Simulation summary

Al3GaO8Zn2 in Cm, #8, +0.8% biaxial strain in the (100) plane
functional: SCAN
theoretical energy gap: 2.8 eV